Computed values

The reaction La-O-H* + Zr(NMe2)4 → La-O-Zr(NMe2)3* + HNMe2 (next cycle's ligand exchange; following O-H* + LaCp3 → O-La(C5H5)2* + CpH and then O-La(C5H5)2* + H2O → O-La(C5H5)(OH)* + CpH and then O-La(C5H5)(OH)* + H2O → O-La(OH)2* + CpH; the grafted La is bonded to two O and two OH of the surface) on (101) face of α-cristobalite (SiO2) bearing 4.9 single silanols (≡Si–OH) per square nanometre (calculated in a cell of 1.63 square nanometers) was studied in r²SCAN+rVV10 (remark: other bonds change too; the starting surface has a lower form), where its zero-point correction to the activation barrier (from the adsorbed state) equals -0.08 eV.